Simulation summary

Calculations on the (110) surface plane of Ag2Nb3 [No. 139] (4.7 Å thick film) with HISS (remark: doubtful: it includes the strain energy of another functional's geometry) yield a γ_surf of 1.74 J/m².

With SevenNet-l3i5 (machine-learned potential), we obtain for the (101) surface of Zr5Fe4Rh [P4/mmm] (6.2 Å film) a γ_surf of 1.91 J/m².

With HISS, we obtain for the (010) surface plane of Cd4MgSe2Te3 [No. 8] (8.9 Å thick film) (remark: doubtful: it includes the strain energy of another functional's geometry) a γ_surf of 0.30 J/m².

With vdW-DF2, we obtain for the (101) surface plane of tetragonal MoO2 (7.8 Å thick film) (remark: doubtful: it includes the strain energy of another functional's geometry) a γ_surf of 1.29 J/m².

With r²SCAN+SOC, we obtain for the (100) surface plane of Mo3W2Nb2 [No. 12] (9.9 Å thick film) (remark: doubtful: it includes the strain energy of another functional's geometry) a γ_surf of 3.29 J/m².

Calculations on the (101) surface plane of AgPd5 [No. 123] (10.7 Å thick film) with LDA (remark: doubtful: it includes the strain energy of another functional's geometry) yield a γ_surf of 1.95 J/m².

With WC, we obtain for the (110) surface plane of ZnHgSSe [No. 17] (4.1 Å thick film) (remark: doubtful: it includes the strain energy of another functional's geometry) a γ_surf of 0.22 J/m².

Calculations on the (11-20) surface plane of PtRu [No. 187] (4.1 Å thick film) with rMS-RPBEl yield a γ_surf of 2.53 J/m².

Calculations on the (001) surface plane of AlGaIrCa [No. 12] (14.2 Å thick film) with GGA-PBEsol yield a γ_surf of 1.17 J/m².

With GGA-PBEsol, we obtain for the (001) surface of Pt2Cu [I4/mmm] (16.7 Å film) a γ_surf of 2.20 J/m².

Calculations on the (11-20) surface plane of LuLaO3 [No. 156] (7.5 Å thick film) with r²SCAN yield a γ_surf of 1.16 J/m².

Calculations on the (001) surface plane of FeTeO3F [No. 14] (6.2 Å thick film) with r²SCAN+rVV10 (remark: not the ground state; doubtful: it includes the strain energy of another functional's geometry) yield a γ_surf of 1.16 J/m².

Calculations on the (100) surface plane of SnAg2BeSe4 [No. 82] (14.7 Å thick film) with SCAN+rVV10 (remark: doubtful: it includes the strain energy of another functional's geometry) yield a γ_surf of 0.81 J/m².

With PET-OMat-S (machine-learned potential), we obtain for the (110) surface plane of β-Co2As2O7 (9.9 Å thick film) (remark: doubtful: the cells may differ in a second way, such as a distortion that only some of them made, so their differences needn't come from the stated change) a γ_surf of 0.39 J/m².

With MACE-MPA-0 (machine-learned potential), we obtain for the (100) surface plane of NbHf2TiO8 [No. 65] (10.1 Å thick film) a γ_surf of 0.82 J/m².

With MACE-MPA-0 (machine-learned potential), we obtain for the (0001) surface plane of Zn3Cu2Rh2 [No. 166] (18.1 Å thick film) a γ_surf of 1.29 J/m².